r2SCAN+D3(BJ) run on MgLa2Y(110) surface [P4mm], 10.4-Å-thick slab finished: E_vac − EF = 3.04 eV